We ran DFT-r2SCAN on MgTiAl2 (P4/mmm) and found that its magnetic moment per atom is 0.00 μB per atom.
We ran r2SCAN+U on CsRb2UF6 (R3) and found that its magnetic moment per atom is 0.30 μB per atom.
When Ca2CuO2Br2 (I4/mmm) is calculated with r2SCAN+rVV10, the magnetic moment per atom is 0.00 μB per atom.
When LaCoF5 (C2/c) is calculated with r2SCAN+U, the magnetic moment per atom is 0.00 μB per atom.
When CaBi4Cu3O12 (Im-3) is calculated with DFT-r2SCAN, the magnetic moment per atom is 0.00 μB per atom.
We ran DFT-r2SCAN on Zr2Ir3Sn2 (R3m) and found that its magnetic moment per atom is 0.14 μB per atom.
We ran DFT-r2SCAN on VZn3 (P4/mmm) and found that its magnetic moment per atom is 0.00 μB per atom.
We ran r2SCAN+U on ZnNi2O4 (P1) and found that its magnetic moment per atom is 0.19 μB per atom.